First-principles data

## Ru substituting for Ti at the (113) twin boundary in C54 TiSi2, 1.4 solute atoms per nm², with a the shortest axis and c the longest
DFT (PBEsol) results
remark: not checked against measurements
segregation energy from the same sort of site in bulk TiSi2 (negative if bound) (most stable site): -1.00 eV